Computed values

| formula | symmetry | case | functional | remark | result |
|---|---|---|---|---|---|
| α-cristobalite SiO<sub>2</sub>(101) with a single-silanol density of 4.9 nm⁻² | - | band of the skeletal bend at CH bonded to two C and Hf (mixed with the bend of CH bonded to two C and Hf; skeletal bend at HfH bonded to five C, N and O; the higher in wavenumber of 2 such; 2 modes per cell) at the reacting site after the step O-Hf(C5H5)(NMe2)2* → O-HfH(C5H5)(NMe2)* + MeN=CH2 (earlier: HfCp(NMe2)3 binds at O-H and loses NMe2 as HNMe2), 1.6 nm² cell | r2SCAN+rVV10 | such values missed their lab check in r2SCAN+rVV10; the product may have lower forms | harmonic wavenumber (intensity-weighted mean) 861 cm-1 |
| clean α-Al<sub>2</sub>O<sub>3</sub>(0001) surface | - | band of the rock of CH3 bonded to N (the 2nd highest in wavenumber of 3 such; one mode per cell) at the reacting site after the step SiMe3(NMe2) → SiMe3* + NMe2*, 1.4 nm² cell | GGA-PBEsol | such values missed their lab check in r2SCAN+rVV10; the product may have lower forms | harmonic wavenumber 1109 cm-1 |
| bare silicon (001) surface with a 2×1 reconstruction | - | band of the scissor of SiH2 bonded to Cl and Si (one mode per cell) at the reacting site after the step SiH3Cl(g) → SiH2Cl* + H* (at the two atoms of one dimer (bare Si and bare Si)), 2.4 nm² cell | GGA-PBEsol | the product may have lower forms | harmonic wavenumber 878 cm-1 |
| AlN(10-10), with one NH2 on each top Al and one H on each top N | - | band of the rock of CH3 bonded to C (mixed with the rock of CH3 bonded to N; the highest in wavenumber of 3 such; 3 modes per cell) at the reacting site after the step N-H* + Hf(NEtMe)4 → N-Hf(NEtMe)3* + HNEtMe, 0.9 nm² cell | rev-vdW-DF2 | the product may have lower forms | harmonic wavenumber (intensity-weighted mean) 1053 cm-1 |
| β-Si3N4(0001) with 6.0 NH2 and 6.0 NH per nm² | - | band of the antisymmetric N-H stretch of weakly hydrogen-bonded NH2 bonded to Si (2 modes per cell) at the reacting site before the step N-H* + SiMe3Cl → N-SiMe2Cl* + CH4, 1.5 nm² cell | rev-vdW-DF2 | such values missed their lab check in r2SCAN+rVV10 | harmonic wavenumber (intensity-weighted mean) 3491 cm-1 |
| gaseous TeCl(SH)⁻ | - | doublet, anion of: chloro(sulfanyl)tellurium | ωB97X-D3(BJ) | - | harmonic wavenumber (mode 1 of 6 in ascending order) 46 cm-1; harmonic wavenumber (mode 2 of 6 in ascending order) 184 cm-1; harmonic wavenumber (mode 3 of 6 in ascending order) 212 cm-1; harmonic wavenumber (mode 4 of 6 in ascending order) 296 cm-1; harmonic wavenumber (mode 5 of 6 in ascending order) 659 cm-1; harmonic wavenumber (mode 6 of 6 in ascending order) 2737 cm-1 |
| hydroxyl-bearing (111) face of In<sub>2</sub>O<sub>3</sub> (bixbyite structure) with 3.4 OH per nm² in bridging sites | - | gain peak (mostly the O-H stretch of OH bonded to Hf and In) in the infrared difference spectrum (after less before, reacting groups only, field normal to the surface, 20 cm-1 line width) of the step O-H* + HfCl4 → O-HfCl3* + HCl, 1.8 nm² cell | r2SCAN+rVV10 | such values missed their lab check in r2SCAN+rVV10; the product may have lower forms | harmonic wavenumber 3757 cm-1 |
| hydroxylated m-HfO<sub>2</sub>(-111) (2.3 terminal OH and 2.3 μ-OH per nm²) | - | band of the torsion of OH bonded to Hf (mixed with the Hf-O stretch of OH bonded to Hf; one mode per cell) at the reacting site before the step O-H* + SiMe2(NMe2)2 → O-SiMe2(NMe2)* + HNMe2, 1.3 nm² cell | r2SCAN+rVV10 | such values missed their lab check in r2SCAN+rVV10 | harmonic wavenumber 533 cm-1 |
| GaN(0001) covered by 3/4 ML NH<sub>2</sub> + 1/4 ML NH<sub>3</sub> at Ga atop sites | - | band of the wag of NH2 bonded to Ga (mixed with the rock of NH2 bonded to Ga; the highest in wavenumber of 3 such; 6 modes per cell), 1.0 nm² cell | GGA-PBEsol | the slab has an unscreened polarization field | harmonic wavenumber (intensity-weighted mean) 758 cm-1 |
| clean Cu(111) surface | - | band of the bend of NH bonded to C and two Cu (the 3rd highest in wavenumber of 4 such; one mode per cell) at the reacting site after the step aniline → NHPh* + H* (aniline dissociates at a bond to H), 0.9 nm² cell | rev-vdW-DF2 | such values missed their lab check in r2SCAN+rVV10; the product may have lower forms | harmonic wavenumber 517 cm-1 |
| monoclinic ordered Hf<sub>0.5</sub>Zr<sub>0.5</sub>O<sub>2</sub> | Pc | vacancy-H pair (V<sub>Zr</sub>–H<sub>i</sub>), polar orthorhombic phase, Hf and Zr in alternate (001) planes, charge -1, C1 symmetry, local vibrational mode: the highest of 3, mainly a stretch of O-H | r²SCAN | - | harmonic wavenumber 3529 cm-1; harmonic wavenumber (D in place of the defect's H) 2569 cm-1; harmonic wavenumber (¹⁸O in place of ¹⁶O at an O 0.98 Å from the defect's H) 3518 cm-1 |
| beta-gallium sesquioxide | C2/m | Ge-H pair (Ge<sub>Ga</sub>–H<sub>i</sub>), charge 0, at a 4-fold site of Ga, C1 symmetry, local vibrational mode: the 3rd highest of 3, a bend or wag of H across its bonds to Ge and Ga | PBEsol at r2SCAN's lattice | - | harmonic wavenumber 1045 cm-1 |
| monoclinic ZrO2 | P21/c | Si on Zr's site, charge 0, C1 symmetry, local vibrational mode: the 3rd highest of 3 | r²SCAN | its lab check passed, but had no case like this; the structure may be metastable in r2SCAN; may lie within the host's longitudinal optical band | harmonic wavenumber 835 cm-1; harmonic wavenumber (³⁰Si in place of ²⁸Si at the defect's Si) 825 cm-1 |
| Ge(100)-(2×1) with the dangling bond of each dimer atom saturated by H | - | band of the Ge-H stretch of GeH bonded to three Ge (one mode per cell) at the reacting site before the step Ge-H* + HfCl4 → Ge-Cl* + HfHCl3, 1.3 nm² cell | GGA-PBEsol | - | harmonic wavenumber 1997 cm-1 |
| gaseous NCl3 | - | name: nitrogen trichloride | ωB97X-D3(BJ) | - | harmonic wavenumber (mode 1 of 6 in ascending order) 278 cm-1; harmonic wavenumber (mode 2 of 6 in ascending order) 278 cm-1; harmonic wavenumber (mode 3 of 6 in ascending order) 373 cm-1; harmonic wavenumber (mode 4 of 6 in ascending order) 568 cm-1; harmonic wavenumber (mode 5 of 6 in ascending order) 761 cm-1; harmonic wavenumber (mode 6 of 6 in ascending order) 762 cm-1 |
| H-passivated Si<sub>0.5</sub>Ge<sub>0.5</sub>(100)-2×1 surface with one H atom per dimer atom | - | band of the symmetric Si-C stretch of CH3 bonded to Si (one mode per cell) at the reacting site after the step Si-H* + SiMe3(NMe2) → Si-SiMe3* + HNMe2, 1.2 nm² cell | rev-vdW-DF2 | one random arrangement of the alloy; the product may have lower forms | harmonic wavenumber 605 cm-1 |